{"compound": "BaSrW2O8", "space_group": "I-4m2", "system": "neutral O vacancy (site 2 of 2), 36-atom cell, from the pure elements", "method": "rev-vdW-DF2", "remark": "doubtful: it includes the strain energy of another functional's geometry", "energy of formation [eV]": 5.20}
{"compound": "triclinic BaGe7As3P9", "space_group": "P1, #1", "method": "SevenNet-l3i5 (machine-learned potential)", "bulk modulus K [GPa]": 32}
{"compound": "ScNi2", "space_group": "Fd-3m", "system": "Hf substituting for Sc, 1 in 8", "method": "DFT (r2SCAN)", "cell length a [Å]": 6.853, "average bond length at the dopant site (16 nearest neighbors) [Å]": 2.863, "per-atom volume change ΔV/V0 [%]": -0.051}
{"compound": "In2Ga4P3As3", "space_group": "P1", "method": "PET-OMAD-S+D3(BJ) (machine-learned potential)", "volume [A^3/atom]": 22.4}
{"compound": "monoclinic HfTeSe4", "space_group": "P2/m, #10", "system": "two-dimensional crystal, 4 layers thick", "method": "LAK", "electron affinity (EA) [eV]": 4.52}
{"compound": "orthorhombic BeSiN2", "system": "niobium on the silicon site (Nb_Si), on 1 of 8 sublattice sites", "method": "SOGGA", "energy of substitution [eV]": 3.65}
{"compound": "orthorhombic MgCu2O4", "space_group": "Imma, #74", "system": "neutral copper vacancy (V_Cu) (6-fold site), 28-atom supercell, referenced to the pure elements", "method": "DFT (r2SCAN)", "remark": "doubtful", "energy of formation [eV]": 4.53}
{"compound": "tetragonal Sr2MnTeO6(100) surface", "space_group": "I4/m, #87", "system": "film 11.2 angstroms in thickness", "method": "DFT (r2SCAN)", "remark": "not the ground state", "max. atomic spin moment ms [μ_B]": 3.340}
{"compound": "Ti2C", "space_group": "Fd-3m", "system": "B substituting for C, 25% B", "method": "DFT (PBEsol)", "cell length a [Å]": 8.609, "average bond length at the dopant site (6 nearest neighbors) [Å]": 2.147, "per-atom volume change ΔV/V0 [%]": 2.117}
{"compound": "cubic Nb4Ru8LiIn3", "space_group": "Pm-3m, #221", "method": "optPBE-vdW", "enthalpy of formation [eV/atom]": -0.20}
{"compound": "triclinic LaScPt2O8", "space_group": "P-1, #2", "method": "DFT (r2SCAN)", "enthalpy of formation [eV/atom]": -1.62}
{"compound": "trigonal Mg2PbS3(11-20) surface", "space_group": "P-3m1, #164", "system": "film 5.7 angstroms in thickness", "method": "WC", "electron affinity (EA) [eV]": 4.31}